Calculated properties

Formula & Case & Theory & Remark & Result \\
\hline
a-Ga-Zn-O (cation ratio Ga:Zn = 2:1) & O atom (neighbours Ga at 1.80 Å (which has 3 O), Ga at 1.84 Å (4 O), Zn at 2.00 Å (4 O); 2.81 Å from the defect) at an O vacancy (charge +1; the missing O was bonded to 2 Ga and 1 Zn; nearest metals Ga at 1.7 Å, Ga at 1.7 Å, Zn at 2.1 Å, Zn at 3.6 Å and Zn at 3.8 Å) & HSE06 on r²SCAN geometries & not checked against measurements; a learned potential made the glass; this form is never the stable one in HSE06 & isotropic ¹⁷O hyperfine coupling -33.8 MHz; principal ¹⁷O hyperfine value (smallest in size) -24.3 MHz; principal ¹⁷O hyperfine value (middle in size) -24.9 MHz; principal ¹⁷O hyperfine value (largest in size) -52.3 MHz \\
hydroxyl-terminated α-Al$_2$O$_3$(0001) at a bridging OH coverage of 15.3 nm⁻² & C atom (in a molecule with no bond to the surface; bonded to H, O and C) of intact adsorbed benzaldehyde, at a coverage of 0.73/nm² & r²SCAN ΔSCF on r²SCAN+rVV10 geometries & its lab check passed, but had no case like this; less sure, as electrons probably drifted into a level that the hole pulls down & core-level C 1s binding energy (from the vacuum level of the adsorbate-free surface, calibrated to one measured line) 291.79 eV \\
a-In-Ga-O (cation ratio In:Ga = 1:1) & O atom (bonded to 3 Ga; 2.75 Å from the defect) at an O vacancy holding two H (charge 0; as two H on metals; the missing O was bonded to 3 Ga; nearest metals Ga at 1.6 Å, Ga at 2.1 Å, Ga at 2.4 Å, In at 3.3 Å and Ga at 3.4 Å) & HSE06 on r²SCAN geometries & such values missed their lab check; a learned potential made the glass; includes a lasting rearrangement of the glass & quadrupole coupling C_Q of ¹⁷O 6.25 MHz \\
adlayer of dmbd on Al/Ru-terminated RuAl(110) & 1.01 nm² cell, dmbd: 2,3-dimethylbutadiene & optB88-vdW//rev-vdW-DF2 & not checked against measurements & mean adsorption energy per adsorbate (negative if bound) (1.0 per nm²) -2.17 eV; mean adsorption energy per adsorbate (negative if bound) (2.0 per nm²) -1.74 eV; mean adsorption energy per adsorbate (negative if bound) (3.0 per nm²) -1.28 eV \\